- Sc2TeS (space group No. 160): DFT-r2SCAN elastic constant (C11) 147 GPa, elastic constant (C12) 44.5 GPa, elastic constant (C13) 56.0 GPa, elastic constant (C33) 169 GPa, elastic constant (C44) 62.4 GPa, elastic constant (C14) -9.1 GPa